Computed values

Q: What does HSE06+D3(BJ) give for TiTeSe2 [Pm] (+3.6% uniaxial strain along [100], other dimensions held) (remark: doubtful: the average over energy may be far from the value at the Fermi level itself, and can even change the other way)?
A: The density of electronic states g(E) within roughly 0.2 eV on either side of the Fermi level is 0.105 states/eV per atom.

Q: What does DFT-HSE06 give for Ba2Pd6GeAs [R-3m] (remark: without LO-TO splitting)?
A: The highest phonon wavenumber at q = 0 (without LO–TO splitting) is 283 1/cm.

Task: estimate the DFT-r2SCAN result for In3Al3As4Sb2 [Cm].
Answer: volume 27.7 A^3/atom

Q: What does DFT (LDA) give for Ni4Cu3Zn [I4/mmm] (remark: doubtful: the average over energy may be far from the value at the Fermi level itself, and can even change the other way)?
A: The density of electronic states g(E) within roughly 0.2 eV on either side of the Fermi level is 1.210 states/eV per atom.